DFT results

- 2H-AlN, vacancy–Be defect pair (V<sub>N</sub>–Be<sub>Al</sub>), charge +1, spin 1/2, about Cs symmetry, nucleus: Be with 3 N at 1.70 Å, part of the defect, 3.61 Å from the atom with the most spin: DD-PBE0 on HSE06 geometries isotropic ⁹Be hyperfine coupling a 0.53 MHz, axial ⁹Be hyperfine coupling b (A∥ = a + 2b) -0.45 MHz, quadrupole coupling eQVzz/h of ⁹Be 2.11 MHz, net spin on the atom (in its Voronoi cell) 0.053 electrons
- C (Fd-3m, cubic), Be–B defect pair (Be<sub>C</sub>–B<sub>C</sub>), charge 0, spin 1/2, about Cs symmetry, nucleus: Be with 3 C at 1.60 to 1.68 Å and 1 B at 2.03 Å, part of the defect, 1.68 Å from the atom with the most spin: HSE06 (remark: probably depends on the cell's size) isotropic ⁹Be hyperfine coupling a 3.43 MHz, axial ⁹Be hyperfine coupling b (A∥ = a + 2b) -3.58 MHz, quadrupole coupling eQVzz/h of ⁹Be 2.85 MHz, field-gradient asymmetry η 0.76, net spin on the atom (in its Voronoi cell) 0.089 electrons, net s spin on the atom (in its PAW sphere) -0.001 electrons
- monoclinic Ga<sub>2</sub>O<sub>3</sub>, Mg–Be defect pair (Mg<sub>Ga</sub>–Be<sub>Ga</sub>), charge -1, spin 1/2, on the Ga site with 4 O at a mean 1.84 Å and the Ga site with 6 O at a mean 2.00 Å, about C1 symmetry, nucleus: Be with 4 O at 1.63 to 1.73 Å, part of the defect, 1.73 Å from the atom with the most spin: PBEsol on HSE06 geometries isotropic ⁹Be hyperfine coupling a 2.69 MHz, axial ⁹Be hyperfine coupling b (A∥ = a + 2b) -0.82 MHz, quadrupole coupling eQVzz/h of ⁹Be 0.56 MHz, net spin on the atom (in its Voronoi cell) -0.006 electrons
- wurtzite GaN (P63mc), P on N's site next to interstitial Be, charge +1, spin 1/2, about Cs symmetry, nucleus: Be with 2 N at 1.73 Å, 1 P at 2.09 Å and 5 Ga at 2.23 to 2.42 Å, part of the defect and with the most spin: r2SCAN on HSE06 geometries (remark: this charge is never the stable one) isotropic ⁹Be hyperfine coupling a -71.6 MHz, axial ⁹Be hyperfine coupling b (A∥ = a + 2b) -4.14 MHz, quadrupole coupling eQVzz/h of ⁹Be 0.41 MHz, net spin on the atom (in its Voronoi cell) 0.323 electrons
- h-BN (P6<sub>3</sub>/mmc, hexagonal), vacancy–Be defect pair (V<sub>B</sub>–Be<sub>B</sub>), at the measured lattice, charge -1, spin 1/2, about C1 symmetry, nucleus: Be with 3 N at 1.58 to 1.75 Å, part of the defect, 2.77 Å from the atom with the most spin: PBEsol on HSE06 geometries isotropic ⁹Be hyperfine coupling a -0.22 MHz, axial ⁹Be hyperfine coupling b (A∥ = a + 2b) -0.41 MHz, quadrupole coupling eQVzz/h of ⁹Be 1.92 MHz, net spin on the atom (in its Voronoi cell) 0.003 electrons